Computed values

Tersoff (force field) run on CSi2 in P-3m1 finished: cell volume per atom = 12.8 Å^3/atom
MACE-MPA-0 (machine-learned potential) run on TlGaAlP3 in Imm2 finished: G_VRH = 32.86 GPa, E_Hill = 86.77 GPa, Poisson's ratio from the Hill-averaged bulk and shear moduli = 0.320, longitudinal wave velocity of the polycrystalline aggregate = 5.106 km/s, vt (polycrystal) = 2.626 km/s, ΘD (elastic) = 308.4 K
GGA-PBEsol run on In2GaAlO6 in Cm finished: formation enthalpy = -1.97 eV atom⁻¹
GLLB-SC run on WMoSe2Te2 in P3m1, +3% biaxial (0001) strain at constant perpendicular cell length finished: calculated band gap Eg = 0.53 eV
GGA-PBEsol run on ordered Sn0.125Ge0.125Si0.75 in Pm, -0.75% uniaxial strain parallel to [010] finished: distance from Ge to its farthest first-shell neighbor = 2.564 Å, mean transverse strain ε_trans = 0.165 %
DFT-LDA run on ordered Sn0.5Ge0.25Si0.25 in R3m finished: cell volume per atom = 27.1 Å^3/atom
r²SCAN run on HfS2 in Fd-3m finished: bulk modulus B0 = 49 GPa [experiment: HfS2 (P-3m1): bulk modulus 31.9 GPa]
r²SCAN run on ordered W0.75Mo0.25O3 in I4mm, +0.8% uniaxial strain parallel to [001] finished: unit cell dimension a = 7.501 Å, c = 8.027 Å, ρ_calc = 6.172 g/cm3, ⟨dNN⟩ = 1.818 Å, d_min(Mo–first shell) = 1.719 Å, distance from Mo to its farthest first-shell neighbor = 1.894 Å